r2SCAN run on TaCrF6 (001) surface in I4/mmm, no. 139, top layer F, then CrTaF4 finished: calculated surface band gap = 0.41 eV